First-principles data

crystal & symmetry & method & result \\
\hline
In8CuY2 & P4/mmm & DFT-r2SCAN & In 5p orbital occupancy per atom 2.0; occupied In 5p band centre relative to E_F -3.34 eV \\
C14H12BF2NO2 & Cc & r2SCAN+rVV10 & B-site V_zz -0.182 ×10²¹ V/m²; asymmetry parameter of the electric field gradient at B 0.94; abs(C_Q) for B 0.178 MHz; maximum boron nuclear quadrupole resonance (NQR) frequency 0.101 MHz; N-site V_zz 3.23 ×10²¹ V/m²; asymmetry parameter of the electric field gradient at N 0.67 \\
Ti4GeN3 & P63/mmc & DFT-r2SCAN & ε_1 at 633 nm -14; imaginary part of the dielectric function at 633 nm 25 \\
NbCa3As3O & Pnma & DFT-r2SCAN & conduction-band effective mass 0.98 mₑ \\
FeMnCrAs & F-43m & DFT-r2SCAN & g(E_F) 0.28 per eV per atom \\
UZnSr2S5 & Cmc2_1 & DFT-r2SCAN & computed min. direct gap 0.68 eV \\
Li6CrBr8 & I4/mmm & r2SCAN + spin-orbit coupling & magnetocrystalline anisotropy energy per unit volume 0.070 MJ/m³; magnetic anisotropy energy (MAE) 0.14 meV per magnetic atom; spin magnetisation 0.14 T \\
Pd5La2Si2 & P4/mmm & DFT-r2SCAN & CIE L* 80; redness (a*) -3; CIE b* 11; C* (CIELAB color) 11 \\